Computed values

Compound & System & Method & Remark & Energy above the polar Pca2_1 film [meV per formula unit] \\
\hline
Pca2₁ Hf$_{0.5}$Zr$_{0.5}$O$_2$ with 6.25% Ce on the cation sites & clamped to the polar phase's (001) plane at +2% biaxial strain, in its own lowest orientation, one quasi-random Hf15Zr15Ce2O64 cell & LDA & not checked against measurements & -10.5 \\
tetragonal (P42/nmc) Hf0.5Zr0.5O2 with Y on 6.25% of the cation sites and compensating vacancies on 1.56% of the O sites & clamped to the polar phase's (001) plane at -1% biaxial strain, in its own lowest orientation, one quasi-random Hf15Zr15Y2O63 cell & LDA & the same calculation in r2SCAN+rVV10 missed its lab check & 4.3 \\
P21/c phase of HfO$_2$ & clamped to the polar phase's (111) plane at 0% biaxial strain, in its own lowest orientation & r²SCAN & not checked against measurements; the monoclinic phase is strongly distorted & 24.4 \\
t-phase Hf$_{0.5}$Zr$_{0.5}$O$_2$ (space group P42/nmc) with 6.25 cation% Ge & clamped to the polar phase's (111) plane at +2% biaxial strain, in its own lowest orientation, one quasi-random Hf15Zr15Ge2O64 cell & r²SCAN & the same calculation in r2SCAN+rVV10 missed its lab check; the tetragonal cell is distorted, and is tetragonal only on average & -7.3 \\
O-deficient, Al-doped monoclinic Hf$_{0.5}$Zr$_{0.5}$O$_2$ (P21/c), 6.25% of cation sites holding Al and 1.56% of O sites empty for charge neutrality & clamped to the polar phase's (111) plane at -2% biaxial strain, in its own lowest orientation, one quasi-random Hf15Zr15Al2O63 cell & r2SCAN+rVV10 & not checked against measurements; the polar phase is strongly distorted; the monoclinic phase is strongly distorted & 12.9 \\
polar Pca2₁ Hf$_{0.5}$Zr$_{0.5}$O$_2$ containing Mg on 3.12% of cation sites together with compensating O-site vacancies on 1.56% of O sites & clamped to the polar phase's (111) plane at +2% biaxial strain, in its own lowest orientation, one quasi-random Zr16Hf15MgO63 cell & HSE06 on r2SCAN+rVV10 geometries & not checked against measurements & 0.0 \\
Mg-doped, O-deficient tetragonal ZrO$_2$ (P42/nmc) with Mg on 3.12% of cation sites and compensating vacancies on 1.56% of O sites & clamped to the polar phase's (111) plane at +3% biaxial strain, in its own lowest orientation, one quasi-random Zr31MgO63 cell & HSE06 on r2SCAN+rVV10 geometries & the same calculation in r2SCAN+rVV10 missed its lab check; the polar phase is strongly distorted; the tetragonal cell is distorted, and is tetragonal only on average & -13.7 \\
t-phase ZrO$_2$ (space group P42/nmc) with 6.25 cation% Ti & clamped to the polar phase's (001) plane at -2% biaxial strain, in its own lowest orientation, one quasi-random Zr30Ti2O64 cell & HSE06 on r2SCAN+rVV10 geometries & the same calculation in r2SCAN+rVV10 missed its lab check & 11.1 \\
Sr-doped, O-deficient tetragonal HfO$_2$ (P42/nmc) with Sr on 3.12% of cation sites and compensating vacancies on 1.56% of O sites & clamped to the polar phase's (111) plane at +1% biaxial strain, in its own lowest orientation, one quasi-random Hf31SrO63 cell & PBEsol & the same calculation in r2SCAN+rVV10 missed its lab check; the tetragonal cell is distorted, and is tetragonal only on average & 31.6 \\
polar Pca2₁ HfO$_2$ containing Ba on 3.12% of cation sites together with compensating O-site vacancies on 1.56% of O sites & clamped to the polar phase's (111) plane at -3% biaxial strain, in its own lowest orientation, one quasi-random Hf31BaO63 cell & r²SCAN & not checked against measurements & 0.0 \\
Gd-doped, O-deficient tetragonal Hf$_{0.5}$Zr$_{0.5}$O$_2$ (P42/nmc) with Gd on 6.25% of cation sites and compensating vacancies on 1.56% of O sites & clamped to the polar phase's (111) plane at -1% biaxial strain, in its own lowest orientation, one quasi-random Hf15Zr15Gd2O63 cell & LDA & the same calculation in r2SCAN+rVV10 missed its lab check & -5.5 \\
Ga-doped, O-deficient tetragonal Hf$_{0.5}$Zr$_{0.5}$O$_2$ (P42/nmc) with Ga on 6.25% of cation sites and compensating vacancies on 1.56% of O sites & clamped to the polar phase's (001) plane at -3% biaxial strain, in its own lowest orientation, one quasi-random Hf15Zr15Ga2O63 cell & r2SCAN+rVV10 & this method missed its lab check & -20.8 \\